Calculated properties

Formula, Space group, Case, Method, Remark, Result
InAl3As4 (indium aluminum arsenide), No. 215, copper at the aluminum position (CuAl), "r2SCAN, against HSE06's band edges", -, "defect's deepest level, from the nearer band edge 1.00 eV; peak of the defect's emission 0.85 eV; defect's classical barrier to capture 1.20 eV"
HfTiO4 (hafnium titanium oxide), No. 18, interstitial zinc (Zn_i), "r2SCAN, against HSE06's band edges", -, "defect's deepest level, from the nearer band edge 0.64 eV"
Mg3BN3, No. 123, lithium at the magnesium position (LiMg), "r2SCAN, against HSE06's band edges", -, "defect's deepest level, from the nearer band edge 0.55 eV; dopant acceptor level above the valence-band top 0.55 eV"
Cu2MoO4, Fddd, Ge on Mo's site, "r2SCAN, against HSE06's band edges", -, "defect's deepest level, from the nearer band edge 1.09 eV"
Mg2TeSe, No. 160, arsenic at the selenium position (AsSe), "r2SCAN+rVV10, against HSE06's band edges", -, "defect's deepest level, from the nearer band edge 1.11 eV; dopant acceptor level above the valence-band top 1.11 eV"
Na3TlAg2O6 (sodium thallium silver oxide), No. 12, interstitial hydrogen (H_i), "r2SCAN+rVV10, against HSE06's band edges", -, "defect's deepest level, from the nearer band edge 0.71 eV; defect's donor level, below the conduction-band bottom 0.71 eV; formation energy of interstitial H⁺ at the valence-band top -1.59 eV"
RuC4O4, Ibam, B on C's site, "r2SCAN+rVV10, against HSE06's band edges", -, "defect's deepest level, from the nearer band edge 1.02 eV; dopant acceptor level above the valence-band top 1.02 eV"
AlTaO4 (aluminum tantalum oxide), No. 60, aluminum self-interstitial (Al_i), "r2SCAN, against HSE06's band edges", -, "defect's deepest level, from the nearer band edge 0.85 eV"
Mg2PN3, Cmc21, Li on Mg's site, "r2SCAN, against HSE06's band edges", -, "defect's deepest level, from the nearer band edge 0.63 eV; defect's acceptor level, above the valence-band top 0.63 eV"
RhSbAs, No. 14, interstitial hydrogen (H_i), a hydrogen-like model (on r2SCAN+rVV10's band mass), a hydrogen-like estimate, "defect's deepest level, from the nearer band edge 0.01 eV; defect's donor level, below the conduction-band bottom 0.01 eV"
In6MoO12 (indium molybdenum oxide), No. 148, interstitial selenium (Se_i), "r2SCAN, against HSE06's band edges", -, "defect's deepest level, from the nearer band edge 1.43 eV"
Ga4CdSb4S, No. 160, interstitial hydrogen (H_i), "r2SCAN+rVV10, against HSE06's band edges", -, "defect's deepest level, from the nearer band edge 0.27 eV; defect's donor level, below the conduction-band bottom 0.50 eV; defect's acceptor level, above the valence-band top 0.27 eV; formation energy of interstitial H⁺ at the valence-band top 1.58 eV"
NaGaBr4 (sodium gallium bromide), No. 62, interstitial hydrogen (H_i), "r2SCAN+rVV10, against HSE06's band edges", -, "defect's deepest level, from the nearer band edge 2.09 eV; defect's donor level, below the conduction-band bottom 2.09 eV; defect's acceptor level, above the valence-band top 2.69 eV; formation energy of interstitial H⁺ at the valence-band top -0.39 eV"
half-Heusler RhScTe, -, interstitial hydrogen (H_i), "r2SCAN+rVV10, against HSE06's band edges", -, "defect's deepest level, from the nearer band edge 0.24 eV; defect's donor level, below the conduction-band bottom 0.83 eV; defect's acceptor level, above the valence-band top 0.24 eV; formation energy of interstitial H⁺ at the valence-band top 1.71 eV"
Ga3Sr3SbSi2O14, No. 150, gallium self-interstitial (Ga_i), "r2SCAN, against HSE06's band edges", -, "defect's deepest level, from the nearer band edge 2.41 eV"
Ru2SeS3, No. 4, lanthanum at the ruthenium position (LaRu), "r2SCAN, against HSE06's band edges", -, "defect's deepest level, from the nearer band edge 0.69 eV"
MgB7 (magnesium boride), No. 74, sodium at the magnesium position (NaMg), "r2SCAN, against HSE06's band edges", -, "defect's deepest level, from the nearer band edge 0.79 eV; defect's acceptor level, above the valence-band top 0.79 eV; defect's classical barrier to capture 0.41 eV; peak energy of the acceptor's emission 0.89 eV"
Bi2OSe2, No. 129, arsenic at the selenium position (AsSe), "r2SCAN+rVV10, against HSE06's band edges", -, "defect's deepest level, from the nearer band edge 0.40 eV; defect's donor level, below the conduction-band bottom 0.70 eV; As's acceptor level above the valence-band top 0.40 eV"
Sr2ZnAsN, P21/m, C on N's site, "r2SCAN+rVV10, against HSE06's band edges", -, "defect's deepest level, from the nearer band edge 0.74 eV; defect's donor level, below the conduction-band bottom 1.24 eV; defect's acceptor level, above the valence-band top 0.74 eV; defect's classical barrier to capture 0.12 eV; peak energy of the acceptor's emission 0.41 eV"
wurtzite CdSe, P63mc, interstitial Fe, "r2SCAN, against HSE06's band edges", -, "defect's deepest level, from the nearer band edge 0.46 eV"
brookite TiO2, No. 61, interstitial zinc (Zn_i), "r2SCAN, against HSE06's band edges", -, "defect's deepest level, from the nearer band edge 0.25 eV"
Cd4SeS3, No. 31, sodium at the cadmium position (NaCd), "r2SCAN+rVV10, against HSE06's band edges", -, "defect's deepest level, from the nearer band edge 0.39 eV; dopant acceptor level above the valence-band top 0.39 eV"
delafossite AlCuO2, No. 166, interstitial iron (Fe_i), "r2SCAN, against HSE06's band edges", -, "defect's deepest level, from the nearer band edge 0.87 eV"
BaSrO2 (barium strontium oxide), No. 166, interstitial copper (Cu_i), "r2SCAN, against HSE06's band edges", -, "defect's deepest level, from the nearer band edge 1.49 eV"